First-principles data

compound & symmetry & system & theory & remark & result \\
\hline
TaI$_5$ + SiCl$_2$ → Ta(SiCl$_2$I)I$_4$ (insertion, gas phase) & - & - & collision theory for hard spheres 5 Å across & not checked against measurements; no saddle was found, and the real rate may be far lower; may be far slower at low pressure & log10 of an upper bound on the rate constant in cm³ molecule⁻¹ s⁻¹ (100 °C, high-pressure limit) -9.6; log10 of an upper bound on the rate constant in cm³ molecule⁻¹ s⁻¹ (200 °C, high-pressure limit) -9.6; log10 of an upper bound on the rate constant in cm³ molecule⁻¹ s⁻¹ (300 °C, high-pressure limit) -9.5; log10 of an upper bound on the rate constant in cm³ molecule⁻¹ s⁻¹ (400 °C, high-pressure limit) -9.5 \\
elementary step CHCHCHCHCC* + O* → CCHCHCHCC* + OH* on Cu(111) & - & - & optB88-vdW//rev-vdW-DF2 & the same calculation in rev-vdW-DF2 missed its lab check & activation barrier from the separately adsorbed reactants 0.89 eV \\
NH$_2$/NH-terminated amorphous Si$_3$N$_4$ (4.3 NH$_2$/nm², 4.3 NH/nm²) & - & reaction N-H* + MoO2Cl2 → N-MoO2Cl* + HCl at a full inhibitor layer of methanesulfonic acid (bound by MeSO3H + NH2* → CH3SO3* + NH3; 3.4 per nm²), less one molecule per cell,, 1.16 nm² cell & r2SCAN+rVV10 & one patch of a glass that a learned potential made; the slab has a lower form & reacting Mo-N distance at the transition state 2.04 Å; reacting N-H distance at the transition state 1.49 Å; reacting Mo-Cl distance at the transition state 2.73 Å; reacting H-Cl distance at the transition state 1.44 Å \\
zinc-blende InAs & F-43m & interstitial Cr & HSE06 & a lower state may be missing; a further charge may be stable; this method missed its lab check & highest stable charge 1 e; lowest stable charge 0.00 e \\
solution-phase equilibrium C$_4$H$_{13}$N$_3$ + [Ni(H$_2$O)$_6$]²⁺ ⇌ [Ni(C$_4$H$_{13}$N$_3$)(H$_2$O)$_3$]²⁺ + 3 H$_2$O (solvent: water) & - & ligand, in any protonation state: diethylenetriamine & PBE0-D3(BJ)/SMD//B3LYP-D4 with no outer waters & the same calculation in ωB97M-V/SMD missed its lab check; the method's mean absolute error on like measurements is 8.8 log units & log10 of the binding constant at 25 °C 22.8 \\
monoclinic ZrO2 & P21/c & F on O's site, charge 0, spin 1/2, on the O site with 3 Zr at a mean 2.09 Å, about C1 symmetry, nucleus: Zr with 7 O at 2.03 to 2.29 Å, 3.95 Å from the atom with the most spin & r2SCAN on HSE06 geometries & not checked against measurements & quadrupole coupling eQVzz/h of ⁹¹Zr -27.6 MHz \\
interstitial N at the coincidence interface of Si-terminated CoSi2(111) with N-terminated wurtzite AlN(000-1) & - & one solute atom per 1.10 nm², matched at 9:13 surface cells, rotated by 13.9°, AlN strained by 0.7% and 0.7% & r2SCAN & not checked against measurements; an idealized interface, with no sites tried inside the AlN; the conductor would break within itself first; includes a transfer of charge that parted faces wouldn't have & free-surface segregation energy from an interstitial site in bulk CoSi2 (negative if bound) (solute on the AlN fracture surface) -1.73 eV \\
gas-phase reaction Sn(OiPr)2 → Sn(OH)(OiPr) + propene & - & - & transition-state theory on r2SCAN-D4//PBE0-D3(BJ) & not checked against measurements & log10 of the high-pressure rate constant in s⁻¹ (200 °C) -12.0; log10 of the high-pressure rate constant in s⁻¹ (300 °C) -7.5; log10 of the high-pressure rate constant in s⁻¹ (400 °C) -4.2 \\
Cu cluster of 6 atoms on the Si(111) surface, each top Si site bearing a single CH$_3$ & - & lowest form found, unreacted with the surface & PBEsol & the same calculation in r2SCAN+rVV10 missed its lab check; an atom lies within the surface; may include a change of the surface itself; includes the cost of raising sunken adatoms to the surface & energy to detach one atom as an isolated adatom 0.64 eV \\
GaAs & F-43m & under a constant hydrostatic pressure of 4 GPa, in tension along [100], other stresses relaxed, stress and strain counted from the hydrostatic state & r2SCAN & on a k-mesh that may miss the band edges & calculated band gap (at 27.5% tensile strain) 0.00 eV; calculated band gap (at 30% tensile strain) 0.00 eV; calculated band gap (at 32.5% tensile strain) 0.00 eV \\
alpha-AlF$_3$ (01-12), 5-fold coordinated site & - & reaction AlI* + 2 F* → Al vacancy + AlF2I(g) at a top Al atom (originally bonded to 5 F), 1.92 nm² cell & ωB97M-V//r2SCAN+rVV10 & not checked against measurements; a state may be metastable & desorption energy of the etch product 4.81 eV \\
antipolar orthorhombic (Pbca) HfO2 with Mg on 3.12% of the cation sites and compensating vacancies on 1.56% of the O sites & - & clamped to the polar phase's (111) plane at +3% biaxial strain, in its own lowest orientation, one quasi-random Hf31MgO63 cell & r2SCAN+rVV10 & - & effective coordination number of Mg 5.6; mean bond length of Mg 2.157 Å; effective coordination number of Hf 6.7; mean bond length of Hf 2.148 Å; effective coordination number of O 3.4; mean bond length of O 2.148 Å \\
monoclinic (P21/c) Hf0.5Zr0.5O2 with Sn on 18.8% of the cation sites & - & stress-free, one quasi-random Hf13Zr13Sn6O64 cell & r2SCAN+rVV10 & not checked against measurements & energy relative to the polar Pca21 phase -25.4 meV per formula unit \\
aqueous SiH(NH$_2$)$_2$-NHSiH$_3$ + H2O reaction (Si–N cleavage, cluster model of hydrogen-rich nitride or polysilazane) & - & 3 further explicit waters, in pure water, associative path & ωB97M-V/SMD//B3LYP-D4 & this method missed its lab check & Gibbs energy of the reactant complex relative to the separated reactants (25 °C) 13.9 kJ/mol; Gibbs energy of the first transition state relative to the separated reactants (Si-O forms, 25 °C) 74.8 kJ/mol; Gibbs energy of the first intermediate relative to the separated reactants (adduct, 25 °C) -13.9 kJ/mol; Gibbs energy of the second transition state relative to the separated reactants (H transfer, 25 °C) 24.0 kJ/mol; Gibbs energy of the second intermediate relative to the separated reactants (adduct, 25 °C) 23.2 kJ/mol; Gibbs energy of the third intermediate relative to the separated reactants (adduct, 25 °C) 9.2 kJ/mol \\
gas-phase reaction Hf(CH3)2Cp2 + Si(OH)2(OSiH3)2 → Hf(OSi(OH)(OSiH3)2)(CH3)2Cp + CpH & - & second reactant: a molecular model of a geminal silanol; surface modeled: silica & ωB97M-V//ωB97X-D3(BJ) & not checked against measurements & reaction enthalpy at 298 K -13.8 kJ/mol; Gibbs energy of reaction at 100 °C and 1 bar -17.2 kJ/mol; Gibbs energy of reaction at 200 °C and 1 bar -16.9 kJ/mol; Gibbs energy of reaction at 300 °C and 1 bar -16.2 kJ/mol; Gibbs energy of reaction at 400 °C and 1 bar -15.4 kJ/mol \\
NaCl-type YP & - & - & PBEsol + Boltzmann transport with electron-phonon scattering & the same calculation in r2SCAN missed its lab check & phonon-limited resistivity at 295 K 19.4 μΩ cm; electron mean free path at 295 K, as ρλ over the phonon-limited resistivity 27.9 nm \\
vacant O site with 2 N occupying 2 adjacent O sites, near the amorphous HfO$_2$/amorphous InGa$_3$Zn$_2$O$_8$ interface & - & 0.7 Å into the amorphous InGa3Zn2O8 from interface 1 & HSE06 & one site in one model; the defect moves or rebonds away from this site & net spin moment (charge state 0) 0.00 μB \\
unpassivated germanium (100) in the p(2×2) tilted-dimer structure & - & surface Ge atom (bonded to H and 3 Ge; 0.5 Å below the adsorbate-free surface's top heavy atom) beside reacted AsH3 (split into AsH2 (on Ge) and H (on Ge)), coverage 0.78 per nm² & HSE06 ΔSCF on r2SCAN+rVV10 geometries & its lab check passed, but had no case like this; a 3p hole stands in for the 3d one; other products may be lower & core-level Ge 3d5/2 binding energy (from the vacuum level of the adsorbate-free surface, calibrated to one measured line) 34.05 eV; core-level Ge 3d5/2 binding-energy shift (relative to the substrate's own line) 0.23 eV \\
amorphous phase of In-Ga-Zn-O with 3:1:2 cation stoichiometry & - & O atom (bonded to 3 In and 1 Ga; 3.18 Å from the defect) at interstitial H (charge -1; as H on metal; nearest metals In at 1.7 Å, Ga at 2.9 Å, In at 3.0 Å, In at 3.4 Å and In at 3.4 Å) & LAK on r2SCAN geometries & such values missed their lab check; a learned potential made the glass; usually not the lowest form at this charge & quadrupole coupling C_Q of ¹⁷O -2.80 MHz \\
clean AlAs(110) & - & band of the bend of AsH bonded to Al and C (the higher in wavenumber of 2 such; one mode per cell) at the reacting site after the step AsH2C(CH3)3(g) → AsHC(CH3)3* + H* (at two bonded surface atoms (bare Al and bare As)), 1.4 nm² cell & rev-vdW-DF2 & not checked against measurements; the product may have lower forms & infrared intensity (per cell, field normal to the surface) 4.5 km/mol \\
GaN:Zn,O (layered hexagonal, planarity enforced, Zn = 4.17% of cations, O = 4.17% of anions) & - & stress-free, one quasi-random Ga46Zn2N46O2 cell & r2SCAN+rVV10 & not checked against measurements & lattice constant a 3.304 Å; lattice constant c 4.705 Å \\
atomic H adsorbed on Si0.5Ge0.5(100)-(2×1), with one H on each dimer atom & - & coverage 0.82 per nm² & r2SCAN+rVV10 & one random arrangement of the alloy; a bond of the surface opens & net Bader charge on the adsorbate -0.68 e; vacuum level shift on adsorption 0.02 eV; magnitude of the adsorbate's Hirshfeld spin moment 0.02 μB \\
adsorbed Au cluster of size n = 2 on Ti(0001) & - & lowest form found, unreacted with the surface & PBEsol & the same calculation in r2SCAN+rVV10 missed its lab check; the program warned about an electronic state; the slab's magnetism may be an artefact & binding energy per atom against isolated adatoms (positive if bound) -0.03 eV; energy to detach one atom as an isolated adatom -0.06 eV; energy per atom relative to the bulk metal -0.93 eV; binding energy per atom against free atoms (positive if bound) 4.67 eV \\
decomposition of chemisorbed or physisorbed Ti(NH)Cl2 to surface-bound TiNCl2 and H on N/Ti-terminated TiN(100) & - & - & optB88-vdW//rev-vdW-DF2 & the same calculation in rev-vdW-DF2 missed its lab check & activation barrier from the adsorbed reactant 1.27 eV \\